According to r2SCAN, a Zn atom (bonded to 4 O; 2.58 Å from the defect) at interstitial H (charge +1; as a hydroxyl; nearest metals Ga at 2.4 Å, Zn at 2.6 Å, Ga at 3.2 Å, Zn at 3.4 Å and Zn at 3.6 Å) in gallium zinc oxide (amorphous, 1 Ga per 1 Zn) (remark: such values missed their lab check; a learned potential made the glass; includes a lasting rearrangement of the glass) has a nuclear quadrupole coupling constant C_Q of ⁶⁷Zn of -12.7 MHz and an EFG tensor asymmetry of 0.66. At the HSE06 ΔSCF on r2SCAN geometries level, a rhenium-on-aluminum substitution (ReAl) in aluminum nitride (AlN) (charge +4, atom: N with 1 Re at 1.83 Å and 3 Al at 2.07 to 2.08 Å, 1.8 Å from the defect) (remark: such values missed their lab check) shows a N 1s core-level shift relative to the perfect crystal of 4.06 eV. At the RPBE level, W replacing Ru at the coincidence heterointerface of RuAl(110) and the Si-terminated (111) face of 3C-SiC (1 solute per 1.64 nm², 13:20 surface unit cell match, twist angle 16.1°, SiC strain 0.8% and -1.3%) (remark: the same calculation in r2SCAN missed its lab check; an idealized interface, with no sites tried inside the SiC; includes a transfer of charge that parted faces wouldn't have) shows a Rice-Wang change in work of separation per solute atom, solute on the SiC fracture surface (negative if embrittling) of 1.81 eV. According to r2SCAN+rVV10//rev-vdW-DF2, N₂H₄* → NH₂NH* + H* on Ir(211) at an hfac precoverage of 1.6 nm⁻² (1.82 nm² cell, hfac: hexafluoroacetylacetonate) (remark: the same calculation in rev-vdW-DF2 missed its lab check on clean surfaces' barriers) has a forward barrier Ea,fwd, referenced to the adsorbed reactant of 1.08 eV and a reverse reaction barrier with respect to separately adsorbed products of 1.05 eV. According to HSE06, a chromium-on-gallium substitution (CrGa) in CuAu-type In₀.₅Ga₀.₅As (spin magnetic moments of 3 and 4 μB in charge states 0 and -1, respectively) (remark: such barriers missed their lab check, and real ones can be far lower) has a classical activation energy for electron capture at charge 0, from the CC diagram of 0.01 eV, a non-radiative electron-capture barrier by Marcus theory, starting from charge state 0 of 0.01 eV and a Marcus activation energy for hole capture by the defect in charge state -1 of 0.10 eV. At the r2SCAN-D4//ωB97X-D3(BJ) level, the gas-phase conversion of Zr(NH₂)₂F₂ to Zr(NH₂)₃F via protonolysis by NH₃ with release of HF (remark: the same calculation in ωB97M-V missed its lab check on transition metals' reaction enthalpies) shows a molar reaction enthalpy ΔrH at T = 298 K of 121.1 kJ mol⁻¹. At the r2SCAN+rVV10 level, the band of the In-O stretch of O bonded to In and Mo (2 modes per cell) at the reacting site after the step MoO2Cl2 → MoO2Cl* + Cl* on bare bixbyite In₂O₃(111) (simulation cell of 1.8 nm²) (remark: not checked against measurements; other bonds also changed, which the equation doesn't show; noisy force constants; the product may have lower forms; less sure, as it couples to atoms that were held) shows an IIR per cell (E ⊥ surface) of 17 km/mol. According to r2SCAN, Zn-site-doped ZnO (P63mc, [V]/([V]+[Zn]) = 6.25%, N_V = 2.6×10²¹ cm⁻³) (without spin-orbit coupling, periodic arrangement of neutral dopant atoms, undoped bulk r2SCAN cell dimensions) (remark: not checked against measurements) has a dopant scattering strength for electrons 1.05 eV from the band edge at scattering vector 0.60 Å⁻¹, as rms matrix element times cell volume of 25 eV Å³. At the HSE06 level, P on C's site next to vanadium (V, which isn't a vacancy) on Si's site in 4H-SiC (P63mc) (4H polytype, charge +1, spin 1/2, on the quasi-cubic site of C and the quasi-cubic site of Si, about Cs symmetry, nucleus: C with 3 Si at 1.86 Å and 1 V at 1.96 Å, 1.96 Å from the atom with the most spin, mean of 2 alike) shows an isotropic HFCC for ¹³C of -14.2 MHz, a dipolar ¹³C hyperfine coupling constant T (A∥ = a_iso + 2T) of 2.86 MHz, a N↑ − N↓ in the atom's Voronoi cell of 0.004 electrons, a l = 0 projected spin population in the atom's PAW sphere of -0.002 electrons and a p contribution to the site's PAW-sphere spin magnetisation of -0.006 electrons. According to HSE06 on r2SCAN+rVV10 geometries, the tetragonal (P42/nmc) phase of ZrO₂ with cation-site Sc on 6.25% of cation sites and anion-site Cl on 3.12% of anion sites (fully relaxed, single Zr₃₀Sc₂O₆₂Cl₂ SQS) (remark: not checked against measurements; the tetragonal cell is distorted, and is tetragonal only on average) has a computed VBM–CBM gap (counting any defect levels) of 5.2 eV. At the r2SCAN level, AlP (F-43m) with O on 3.12% of the P sites (7.6×10²⁰ cm⁻³) (periodic array of neutral dopants, at the undoped r2SCAN lattice, a competing form, site symmetry -43m) (remark: not checked against measurements) shows a total-energy difference from the preferred dopant configuration with site point group 3m of 0.43 eV, an average distance from O to its nearest neighbors of 2.107 Å, an O displacement from the substitutional site of 0.00 Å and a magnetic moment per dopant atom of 0.74 μ_B. According to PBEsol, the band of the umbrella of CH3 bonded to O (2 modes per cell) at the reacting site after the step O-Hf(OMe)3* → O-HfH(OMe)2* + H2C=O (earlier: Hf(OMe)4 monomer binds at O-H and loses OMe as MeOH) on hydroxylated α-cristobalite SiO₂(101) (single silanols, 4.9 OH/nm²) (simulation cell of 1.6 nm²) (remark: such values missed their lab check in r2SCAN+rVV10; another conformer than in r2SCAN+rVV10; the product may have lower forms) has an intensity-weighted harmonic frequency ΣI_iω_i/ΣI_i of 1403 1/cm. According to RPBE on rescaled r2SCAN geometries, an unsupported nanowire of diameter 0.87 nm with its axis along [0001], made of niobium silicide (NbSi₂) (P6₂22, #180) (27-atom Nb₉Si₁₈ repeat unit) (remark: this method missed its lab check on elements' work functions; partly reconstructed from the ideal cut) has a work function of 4.05 eV. At the r2SCAN level, an O atom (bonded to 3 Ga and 1 Zn; 3.95 Å from the defect) at an O vacancy (charge 0; the missing O was bonded to 3 Ga; nearest metals Ga at 1.5 Å, Ga at 1.6 Å, Ga at 2.3 Å, Ga at 3.4 Å and Ga at 3.4 Å) in gallium zinc oxide (amorphous, 5 Ga per 1 Zn) (remark: such values missed their lab check; a learned potential made the glass) shows an electric quadrupole coupling constant C_Q of the O-17 nucleus of 3.53 MHz and an EFG tensor asymmetry of 0.45. According to PBEsol ΔSCF on r2SCAN+rVV10 geometries, a C atom (bonded to 3 H and O) of intact adsorbed MeOH on hydroxylated m-HfO₂(1̄11) termination (per nm²: 2.3 terminal OH, 2.3 μ-OH, 2.3 H₂O) (adsorbed at an areal density of 0.76/nm²) (remark: its lab check passed, but had no case like this) has a C 1s core-level binding energy (CLBE, from the surface's pre-adsorption vacuum level, aligned to one measured peak) of 291.89 eV. At the LAK on r2SCAN geometries level, an In atom (bonded to 4 O; 3.49 Å from the defect) at interstitial H (charge -1; as H on metal; nearest metals Zn at 1.7 Å, Zn at 1.7 Å, Zn at 2.1 Å, In at 3.4 Å and Zn at 3.5 Å) in indium zinc oxide (amorphous, 1 In per 1 Zn) (remark: such values missed their lab check, which had only other elements; a learned potential made the glass; usually not the lowest form at this charge; includes a lasting rearrangement of the glass) shows a QCC C_Q for In-115 of 395 MHz.